## NiSi in Pnma, randomly placed Ti atoms on Ni sites, 6.2 per 100 lattice sites, or 12% of the Ni sites
LDA on PBEsol geometries results
remark: a cell changed shape, which a film might not allow
density of states at the Fermi level: 0.40 states/(eV atom)

## Pt2Al3 in P-3m1, free-standing 1.17 nm thick (10-10) film, 10 atomic layers, both faces Al-terminated
PBEsol on rescaled r²SCAN geometries results
density of states at the Fermi level: 0.161 states/(eV atom)

## Mo<sub>3</sub>Al in #223, freestanding nanowire (growth direction [111], diameter 0.74 nm), wire stoichiometry Al<sub>6</sub>Mo<sub>18</sub>, 24 atoms in the 1D unit cell
PBEsol + non-self-consistent spin-orbit coupling on rescaled r²SCAN geometries results
remark: functionals differ widely on its moments
density of states at the Fermi level: 0.743 states/(eV atom)

## nickel monoaluminide in #221, random distribution of Ga on the Al sublattice, c = 6.1/100 per lattice site, or 12% relative to Al sites only
PBEsol results
density of states at the Fermi level: 0.39 states/(eV atom)

## Cu in Fm-3m, free-standing 1.07 nm thick (100) film, 6 atomic layers, with 7.8 Cl atoms/nm² adsorbed in an ordered layer on the top face
RPBE on rescaled r²SCAN geometries results
density of states at the Fermi level (per atom of the conductor): 0.284 states/(eV atom)

## titanium disilicide in #63, unsupported 1.82-nm-thick nanosheet with (110) faces, made, 32-layer slab, Si-terminated on both sides, outermost Si–Si interlayer spacing 0.40 Å before relaxation
RPBE on rescaled r²SCAN geometries results
density of states at the Fermi level: 0.340 states/(eV atom)

## RuAl in Pm-3m, randomly placed Ga atoms on Al sites, 25.0 per 100 lattice sites, or 50% of the Al sites
LDA on PBEsol geometries results
density of states at the Fermi level: 0.80 states/(eV atom)

## Al3Sc in Pm-3m, randomly placed Cl atoms on Al sites, 5.8 per 100 lattice sites, or 8% of the Al sites
LDA on PBEsol geometries results
remark: many defects may have changed form on relaxing
density of states at the Fermi level: 0.40 states/(eV atom)

## iridium in #225, unsupported 3.11-nm-thick nanosheet with (111) faces, made, thickness: 14 atomic layers, adsorbate: N (ordered, top side only), coverage: 7.8 atoms/nm²
PBEsol + non-self-consistent spin-orbit coupling on rescaled r²SCAN geometries results
density of states at the Fermi level (per atom of the conductor): 0.955 states/(eV atom)